diamond cubic Si (Fd3̄m), Se on a lattice site adjacent to Bi on a lattice site, charge 0, spin 1/2, about C3v symmetry, nucleus: Si with 3 Si at 2.33 to 2.34 Å and 1 Se at 2.44 Å, with the most spin, mean of 3 alike by DFT-HSE06 (remark: probably depends on the cell's size; the isotropic part lacks core polarization) -> ²⁹Si A-tensor principal component of least magnitude -9.47 MHz, ²⁹Si principal hyperfine coupling constant (intermediate in magnitude) -9.62 MHz, largest-magnitude principal value of the ²⁹Si hyperfine tensor -44.5 MHz